Computed values

Q: What does r²SCAN+rVV10 on rev-vdW-DF2 geometries give for an ordered monolayer of the sulfonic acid C18H38O3S (R-SO3H → RSO3* + H*, R = octadecyl, H* on a surface anion) on bare monoclinic HfO2(-111) (2.29 molecules per nm², 1 per cell) (remark: not checked against measurements)?
A: The SAM formation energy per molecule vs the unfunctionalized surface and gas-phase precursor (negative if exothermic) is -4.95 eV.